According to r2SCAN+rVV10, the reaction O-H* + Y(MeCp)3 → O-Y(MeCp)2* + MeCpH (Y(MeCp)3 = tris(methylcyclopentadienyl)yttrium) at a full inhibitor layer of aniline (bound by aniline + OH* → C6H6N* + H2O; 4.2 per nm²) on amorphous HfO2 with 6.7 OH per nm² (1.19 nm² cell) (remark: not checked against measurements; a surface atom is drawn up, over an unknown barrier; from a constrained structure, not a true saddle; one patch of a glass that a learned potential made) has an energy of the transition state with respect to the separated reactants of 2.54 eV, an activation energy from the adsorbed state of 3.41 eV and an increase in TS energy caused by the inhibitor, relative to the uninhibited surface, each at its best site of 3.52 eV. At the r2SCAN+rVV10 level, the reaction SiH3(NSi2H6) → SiH2(NSi2H6)* + H* at a full inhibitor layer of aniline (bound by aniline → C6H6N* + ½ H2; 2.7 per nm²) on W (110), bare (slab cell with a surface area of 1.48 nm²) (remark: not checked against measurements; the inhibitors move aside, over an unknown barrier; the top may be a constrained point on the way into the layer) shows an energy of the transition state with respect to the separated reactants of -0.35 eV and an increase in TS energy caused by the inhibitor, relative to the uninhibited surface, each at its best site of 6.56 eV. At the rev-vdW-DF2//r2SCAN+rVV10 level, the reaction [C6H6N]* + Ru(acac)2(CO)2 → acac* + [C6H6N]Ru(acac)(CO)2 (Ru(acac)2(CO)2 = bis(acetylacetonato)dicarbonylruthenium) at a full inhibitor layer of aniline (bound by aniline → C6H6N* + ½ H2; 5.4 per nm²), less one molecule per cell, on Cu (111), bare (slab cell with a surface area of 1.48 nm²) (remark: not checked against measurements; a surface atom is drawn up, over an unknown barrier; an inhibitor lifts off the surface, over an unknown barrier; from a constrained structure, not a true saddle) shows an energy of the transition state with respect to the separated reactants of 2.46 eV and an activation energy from the adsorbed state of 2.96 eV. According to rev-vdW-DF2//r2SCAN+rVV10, the reaction Ru(tmm)(CO)3 → Ru(tmm)(CO)2* + CO* (Ru(tmm)(CO)3 = tricarbonyl(trimethylenemethane)ruthenium) at a full inhibitor layer of 1,3-diisopropylimidazol-2-ylidene (bound by IiPr → C9H15N2* + ½ H2; 1.7 per nm²) on clean TiN(100) surface (slab cell with a surface area of 1.78 nm²) (remark: not checked against measurements; from a constrained structure, not a true saddle) has an energy of the transition state with respect to the separated reactants of 0.49 eV and an increase in TS energy caused by the inhibitor, relative to the uninhibited surface, each at its best site of 0.79 eV. At the ωB97M-V//r2SCAN+rVV10 level, the reaction O-H* + CoCp(CO)2 → O-Co(CO)2* + CpH (CoCp(CO)2 = dicarbonyl(cyclopentadienyl)cobalt) at a full inhibitor layer of (dimethylamino)trimethylsilane (bound by SiMe3(NMe2) + H* → SiC3H9* + C2H7N; 2.8 per nm²), less one molecule per cell, on amorphous SiO2 with 4.1 OH per nm² (1.45 nm² cell) (remark: not checked against measurements; one patch of a glass that a learned potential made; the slab has a lower form) shows an energy of the transition state with respect to the separated reactants of 1.87 eV, an activation energy from the adsorbed state of 2.55 eV, an increase in TS energy caused by the inhibitor, relative to the uninhibited surface, each at its best site of 0.82 eV, a ΔE_r for forming the adsorbed products from the non-interacting reactants of 0.82 eV and a ΔE_r for non-interacting reactants going to non-interacting products of 1.61 eV. According to optB88-vdW//r2SCAN+rVV10, the reaction Ru(EtCp)2 → C14H17Ru* + H* (by C-H scission; Ru(EtCp)2 = bis(ethylcyclopentadienyl)ruthenium) at a full inhibitor layer of butylsilane (bound by SiH3(nBu) → SiC4H10* + H2; 6.3 per nm²) on bare Ru(0001) (1.57 nm² cell) (remark: not checked against measurements; a surface atom is drawn up, over an unknown barrier; from a constrained structure, not a true saddle; the reference layer relaxed to a lower form) has an energy of the transition state with respect to the separated reactants of 6.04 eV, an activation energy from the adsorbed state of 6.94 eV and an increase in TS energy caused by the inhibitor, relative to the uninhibited surface, each at its best site of 7.71 eV.